Task: estimate the GGA-PBE result for the (11-20) surface of ScCuS2 in P3m1 (5.6 Å film).
Answer: electron affinity 3.97 eV

Task: estimate the GGA-PBEsol result for Zr<sub>3</sub>CN<sub>2</sub> in P-3m1, trigonal.
Answer: lattice constant a 3.253 Å and lattice constant c 7.951 Å